Computed values

DFT-LDA gives La2ScZn (P4mm) a DOS within ~0.4 eV of EF of 1.237 states/eV per atom.
GGA-PBEsol gives Cd substituting for Au in K2AuSb (Cmcm) (1 in 8) (remark: doubtful) a ΔE_sub of 0.85 eV.
MACE-MPA-0 (machine-learned potential) predicts that the v_{Al}^0 defect in Al2FeSc (P4/mmm, #123) (relative to the pure elements, supercell of 32 atoms) has an E_form of 2.74 eV.
GGA-PBEsol predicts that the Fe_{Si} defect (9-fold site) in diplatinum silicide (Pt2Si) (P31m, #157) (1/9 substitution) has a lattice parameter a of 6.542 angstrom, a lattice parameter c of 3.505 angstrom, a ⟨d⟩ from the doped site to its 9 NNs of 2.551 angstrom and an atomic volume change ΔΩ/Ω0 of 0.452 %.
PBEsol+DMFT gives B2 GaCo a largest local d moment surviving at long times in the paramagnet of 0.201 Bohr magnetons and a largest equal-time local magnetic moment of any d shell of 1.370 Bohr magnetons.
GGA-PBEsol predicts that a (110)-oriented Zn2AgPd surface (P4/mmm, #123) (6.0 Å slab) (remark: doubtful) has a DOS within ~0.2 eV of EF of 0.416 states/eV per atom.
GGA-PBEsol predicts that Zn2PdZr3 (P4/mmm, #123) has a formation energy of -0.39 eV/atom.
HSE predicts that a (010)-oriented InTlF3 surface (C2/m, #12) (4.4 Å slab) (remark: doubtful: it includes the strain energy of another functional's geometry) has a γ_surf of 0.19 J m⁻².
AM05 gives vanadium on the tin site in stannite-type SnHgCu2S4 (1/4 substitution) (remark: doubtful: it includes the strain energy of another functional's geometry) a ΔE_sub of -0.75 eV.
PET-MAD-S 1.6 (machine-learned potential) predicts that the Ga_{As} defect in Ti2As (Pnma, #62) (1/8 substitution) has a ΔE_sub of 1.65 eV.
r2SCAN+SOC predicts that a (001)-oriented In2IrBa surface (Cmcm, #63) (8.1 Å slab) has a WF of 3.55 eV.
HSE gives Zn3Mg4O7 (Imm2, #44) a theoretical maximum bandgap in the neighbourhood of the Fermi energy of 4.137 eV and a theoretical electronic gap between occupied and empty levels of 4.137 eV.
GGA-PBEsol predicts that a (100)-oriented Co2CaSi2 surface (I4/mmm, #139) (9.6 Å slab) has an avg. NN distance rNN of 2.371 angstrom, a film thickness measured between the outermost atomic centers of 7.905 angstrom and a minimum distance between any two atoms of 2.184 angstrom.
v2-sregTM gives PtRh (P4/nmm, #129) a DOS within ~0.4 eV of EF of 1.477 states/eV per atom.
r²SCAN gives the Ge_{C}^0 defect in Ge5Si2C (Pm, #6) (relative to the pure elements, supercell of 32 atoms) an E_form of -2.36 eV.
DFT-LDA predicts that a neutral Se vacancy (next to 1 Hf and 2 Sn) in HfSnPtSe6 (Cm) (27-atom cell, from the pure elements) (remark: doubtful: it includes the strain energy of another functional's geometry) has an E_form of 1.81 eV.
BEEF-vdW gives the v_{Ga}^0 defect in BiGaRbH (P3m1, #156) (relative to the pure elements, supercell of 36 atoms) (remark: doubtful: it includes the strain energy of another functional's geometry) an E_form of 1.16 eV.
r²SCAN gives the (11-20) surface of InAlBP3 (P3m1) (5.6 Å film) an electron affinity (EA) of 4.31 eV.
HSE12s predicts that the (100) surface of K2NaNbO4 (I-4) (8.6 Å film) has an ionization energy of 5.74 eV.
PET-MAD-S 1.6 (machine-learned potential) predicts that InSc7N8 (P4/mmm, #123) has a G_Hill of 154.0 GPa, a modulus of elasticity (Hill average) of 366.3 GPa, an elastic stiffness c11 of 414.5 GPa, an elastic stiffness c12 of 76.13 GPa, an elastic stiffness c13 of 102.8 GPa and an elastic stiffness c33 of 373.9 GPa.
r2SCAN+SOC predicts that a (010)-oriented Sc2S2Te surface (Immm, #71) (10.1 Å slab) (remark: doubtful: it includes the strain energy of another functional's geometry) has a γ_surf of 0.40 J m⁻².
r²SCAN predicts that a (101) film of Ti4PtZn (about 9 Å thick, with Hf for the outermost Ti) has a DOS within ~0.2 eV of EF of 0.869 states/eV per atom.
PBEsol+DMFT gives MnV2Si6 (C222, #21) a largest local d moment surviving at long times in the paramagnet of 0.438 Bohr magnetons, a largest equal-time local magnetic moment of any d shell of 1.898 Bohr magnetons and a quasi-particle mass in units of the bare band mass of 1.358.
DFT-LDA gives the v_{Sc}^0 defect in Ag3Sc2 (I4/mmm, #139) (25-atom supercell) a DOS within ~0.4 eV of EF of 0.717 states/eV per atom.